GaS (Pnnm) (+2% uniaxial strain along [100], other dimensions held) was studied in PBEsol+D3(BJ), where its calculated direct band gap equals 1.793 eV. As measured, unstrained GaS (P63/mmc) has a smallest direct gap of 2.83 eV (single crystal, 298 K, peak position, possibly excitonic, reflection peak).
Within LDA, 1T-HfS2 (P-3m1) (+3% uniaxial strain along [1-100]) is found to have a calculated direct band gap of 1.410 eV.
Within PBEsol, Mg4Ta2O9 (P6_3/m) is found to have a calculated direct band gap of 4.371 eV.
Within SG4, Sc2PbSnO6 (R3) is found to have a calculated direct band gap of 2.294 eV.